Calculated properties

Q: What does DFT-PBEsol give for La2Rh4NiPtB2 (space group I4/mmm, #139)?
A: The K0 is 181 GPa.

Q: What does SOGGA give for NaCdP (space group F-43m, #216)?
A: The K0 is 53 GPa.

Q: What does MACE-MPA-0 (machine-learned potential) give for SrCa3Pt4Ga2 (space group C2, #5)?
A: The K0 is 71 GPa.

Q: What does rev-vdW-DF2 give for ordered Ta0.5Nb0.5 (space group Fd-3m, #227)?
A: The K0 is 192 GPa.

Task: estimate the DFT-HSE06 result for Sc2GeN (space group P63/mmc, #194).
Answer: K0 133 GPa

Q: What does PET-MAD-S 1.6 (machine-learned potential) give for BaSrSbF (space group P4/nmm, #129)?
A: The K0 is 33 GPa.

Q: What does rVV10 give for HfSn3SSe7 (space group P3m1)?
A: The K0 is 35 GPa.

Q: What does PET-MAD-S 1.6 (machine-learned potential) give for Ta3Mo5 (space group Fmmm, #69)?
A: The K0 is 174 GPa.

Task: estimate the PET-MAD-S 1.6 (machine-learned potential) result for HfTaMo4 (space group Cmmm, #65).
Answer: K0 176 GPa

Task: estimate the SevenNet-l3i5 (machine-learned potential) result for Rb2Pd3Se4 (space group Fmmm, #69).
Answer: K0 15 GPa

Task: estimate the MACE-MPA-0 (machine-learned potential) result for In3AlP2Sb2 (space group Pm, #6).
Answer: K0 56 GPa

Task: estimate the DFT-r2SCAN result for YVO4 (space group I41/amd).
Answer: K0 141 GPa
In the lab, it shows a bulk modulus of 138 GPa.

Task: estimate the DFT-PBEsol result for La2CaSnO6 (space group R-3).
Answer: K0 104 GPa

Q: What does EAM (force field) give for Pt3Au2Cu (space group P-3m1)?
A: The K0 is 205 GPa.

Task: estimate the DFT-r2SCAN result for gadolinium orthogallate (GdGaO3) (space group R3c, #161).
Answer: K0 154 GPa

Q: What does DFT-PBEsol give for Cu2ScGaS4 (space group I-4, #82)?
A: The K0 is 84 GPa.